Simulation summary

Formula  Case  Functional  Remark  Result
Si dangling bond (backed by one Ge, one O and one Si) near the interface of HfO2/SiO2 on Si0.75Ge0.25(001) strained to Si  0.6 Å into the Si0.75Ge0.25 from interface 1, the upper (001) face of Si0.75Ge0.25 against SiO2, total charge 0, reaction: Si-F + H2O → Si-OH + HF  r²SCAN  one path at one site in one model; more than one step, with one saddle converged; not checked against measurements  energy of the transition state with respect to a lone neutral passivated site and a free H2O molecule 1.56 eV
As DB with one Al, one Ga and one In back bond near the Al2O3/As-terminated In0.5Ga0.5As(001) interface  1.0 Å into the In0.5Ga0.5As from interface 2, the lower As-terminated (001) face of In0.5Ga0.5As against Al2O3, total charge 0, reaction: As-H + H2O → As-OH + H2  RPBE  one path at one site in one model; an end point may not be fully relaxed; more than one step, with one saddle converged; not checked against measurements  energy of the transition state with respect to a lone neutral passivated site and a free H2O molecule 1.53 eV
SiO2 on Si0.75Ge0.25(001) with the in-plane lattice parameter of the Si0.75Ge0.25 fixed to that of Si  Si dangling bond (backed by two Si and one Ge, a centre of the Pb family) near the interface, 0.9 Å into the Si0.75Ge0.25 from interface 1, total charge 0, reaction: Si-H + H2O → Si-OH + H2  r²SCAN  one path at one site in one model; an end point may not be fully relaxed; not checked against measurements  energy of the transition state with respect to a lone neutral passivated site and a free H2O molecule 1.38 eV; final-state energy relative to the isolated neutral passivated site and gas-phase H2O -0.43 eV
C dangling bond (three Si back bonds) near the interface of SiO2 with the polar faces of 4H-SiC  0.8 Å into the 4H-SiC from interface 2, the C face, (000-1), of 4H-SiC against SiO2, total charge 0, reaction: C-F + H2O → C-OH + HF  HISS  one path at one site in one model; not checked against measurements  energy of the transition state with respect to a lone neutral passivated site and a free H2O molecule 3.72 eV; final-state energy relative to the isolated neutral passivated site and gas-phase H2O -0.20 eV
N3≡Ga• dangling bond near the SiO2/GaN polar-face interfaces  0.7 Å into the GaN from interface 1, the Ga face, (0001), of GaN against SiO2, total charge 0, reaction: Ga-H + H2O → Ga-OH + H2  HSE06  one path at one site in one model; an end point may not be fully relaxed; more than one step, with one saddle converged; not checked against measurements  energy of the transition state with respect to a lone neutral passivated site and a free H2O molecule 1.08 eV